DFT results

crystal, symmetry, method, result
K4NpPu3S8, "R-3m, no. 166", HSE, calculated band gap 1.69 eV
CoZn3, "I4/mmm, no. 139", r²SCAN, elastic stiffness C11 171 GPa; elastic stiffness C12 86.0 GPa; elastic stiffness C13 115 GPa; elastic stiffness C33 171 GPa; elastic stiffness C44 94.4 GPa; elastic stiffness C66 73.2 GPa
LaMgPd2P2, "P-3m1, no. 164", r²SCAN, real dielectric function ε1(633 nm) 3.6; imaginary part of the dielectric constant at a wavelength of 633 nm 7.2
Hf3GeO8, I-42m, r²SCAN, incompressibility 229 GPa